Computed values

1. HgZn₃Te₄ (P3m1): PBE (remark: doubtful: the gap is so narrow that the bands may be inverted) average electron effective mass 0.04 m_0
2. NbCrAlC (P-6m2), +1.6% biaxial strain in the (11-20) plane: AM05 computed VBM–CBM gap 0.00 eV
3. ReO3-type tungsten trioxide, +0.75% biaxial strain in the (001) plane: BLYP computed VBM–CBM gap 0.41 eV; vs expt.: unstrained WO3 (P21/c): band gap = 2.7 eV
4. ScGaMgO4 (R3m): PBE (remark: doubtful) hole eff. mass (directional harmonic avg.) 1.508 m_0
5. cubic cesium lead bromide (Pm-3m), +3.6% shear strain between [110] and [001]: PBE+D3 (remark: without LO-TO splitting) highest optical phonon frequency at Γ 99 cm-1
6. Mg₂ZnO₃ (Immm): PBE lattice constant a 3.029 Å, b-axis lattice constant 4.275 Å, c 9.073 Å, ρ_calc 4.580 g/cm3, mean NN distance 2.122 Å
7. TaNbCN (P3m1): PET-MAD-S 1.6 (machine-learned potential) bulk modulus B_0 222 GPa
8. Ag2Cu7Sn2Bi (P3m1): r²SCAN+D3(BJ) DOS within ~0.4 eV of E_F 0.227 states/eV per atom
9. GeTi₃O₈ (P312): rigid-ion Morse (force field) (remark: doubtful; without LO-TO splitting) highest optical phonon frequency at Γ 1014 cm-1
10. CuAu-ordered InGaSb₂: LAK volume 34.1 Å³ per atom
11. Ga2SeS (P63mc), -1.5% biaxial strain in the (0001) plane, other dimensions held: HSE06@PBE computed E_g^dir 2.470 eV
12. trirutile zinc tantalate: PBE E_form -2.54 eV atom⁻¹
13. Ni₃SO₆ (R3): PBE0 magnetization M 0.20 μ_B/atom
14. HfZrO₄ (HZO) (I-4m2): PBE+U volume 14.5 Å³ per atom
15. cubic diamond (carbon): optB88-vdW VRH shear modulus G 504.4 GPa, Hill-averaged Young's modulus 1081 GPa, C11 1018 GPa, C12 121.6 GPa, C44 545.8 GPa; vs expt.: shear modulus = 535 GPa (diamond), Young's modulus = 1000 GPa (diamond, 298 K), C11 = 1076 GPa (diamond, single crystal, 298 K, adiabatic), C12 = 125 GPa (cubic, single crystal), C44 = 576.8 GPa (diamond structure)
16. CaCH₂O₃Cl (C2/m), -1% biaxial strain in the (001) plane: PET-MAD-S 1.6 (machine-learned potential) strain energy 1.078 meV/atom, average in-plane stress (σ_xx + σ_yy)/2 (tensile > 0) -1.459 GPa
17. InBNAs (R3m): PET-OMat-S (machine-learned potential) volume 15.3 Å³ per atom
18. SnTe₂ (tin ditelluride), nanosheet: PW91 DOS within ~0.2 eV of E_F 0.520 states/eV per atom
19. SrPbHf₂O₆ (Fm-3m): PBE (remark: doubtful) hole eff. mass (directional harmonic avg.) 1.411 m_0
20. VNbO₄ (Cmmm), +2.4% uniaxial strain along [100]: PBEsol magnetization M 0.30 μ_B/atom
21. Ga2PAs (Cm), -3% biaxial strain in the (100) plane, other dimensions held: GLLB-SC hole eff. mass (directional harmonic avg.) 0.219 m_0
22. TaMo₅ (Cmmm), +1% biaxial strain in the (001) plane: EAM (force field) volume 16.1 Å³ per atom
23. HfTiN₂ (P4/mmm), +1% biaxial strain in the (001) plane: LAK (remark: doubtful) strain energy 4.548 meV/atom
24. Co₂Pd (P-3m1): PBE DOS within ~0.2 eV of E_F 0.898 states/eV per atom, mean Fermi speed 3.631 10⁵ m/s, spin polarization ratio near the Fermi energy -62.64 %, highest spin moment of any atom 1.803 Bohr magnetons